First-principles data

## tetragonal VNi2Ga in P4/mmm
DFT-r2SCAN results
average DOS within approximately ±0.2 eV of the Fermi level: 0.912 states/eV per atom
average Fermi velocity: 3.208 10⁵ m/s
arithmetic mean of the Voigt and Reuss shear moduli: 73.13 GPa
E_VRH: 195.3 GPa
elastic modulus C11: 273.9 GPa
elastic modulus C12: 137.8 GPa

## MgHf5 in P-62m, on the lattice of MgAg5
DFT-r2SCAN results
average DOS within approximately ±0.2 eV of the Fermi level: 0.725 states/eV per atom

## tetragonal ScPt5In2 in I4/mmm, +0.75% biaxial strain in the (001) plane
DFT-r2SCAN results
average DOS within approximately ±0.2 eV of the Fermi level: 0.253 states/eV per atom
strain energy per atom: 1.181 meV atom⁻¹
direction-averaged in-plane stress σip (positive for tension): 1.563 GPa

## orthorhombic MgIn2GeN4 in Pmm2, on the lattice of MgIn2SnN4
DFT-PBEsol results
average DOS within approximately ±0.2 eV of the Fermi level: 0.086 states/eV per atom